CrAlF₆(112̄0) slab (R3̄), 9.9 Å film by r²SCAN => electron affinity 6.22 eV
HgAlSCl(112̄0) slab (P3m1), 3.6 Å film by r²SCAN => electron affinity 2.66 eV
GaAl₃P₂As₂(112̄0) slab (P3m1), 3.9 Å film by r²SCAN+rVV10 => electron affinity 3.67 eV
HgSe (Pnma), sheet, 3 layers by rev-vdW-DF2 => electron affinity 4.69 eV
W₂SnS₅Te (Cm), nanosheet, 2 layers by MS-PBEl (remark: doubtful) => electron affinity 5.31 eV
Zn₃Se₂Te(100) slab (I4̄m2), 6.1 Å film by GGA-PBEsol => electron affinity 3.76 eV
MgPbSSe(112̄0) slab (P6̄m2), 5.9 Å film by GGA-PBEsol => electron affinity 4.43 eV
In3Ga2P5 (Imm2), (010) surface, 10.1 Å film by r²SCAN => electron affinity 3.81 eV
Tl₂Pb₂Se₃(110) slab (C2/m), 8.2 Å film by HISS => electron affinity 3.14 eV
CsPSSe2 (Immm), (110) surface, 11.4 Å film by DFT-LDA => electron affinity 3.43 eV
LuCuO₂(112̄0) slab (R3̄m), 5.1 Å film by HSE => electron affinity 1.78 eV
Mg3N2 (R-3c), (11-20) surface, 10.8 Å film by PBEsol+D3(BJ) => electron affinity 2.44 eV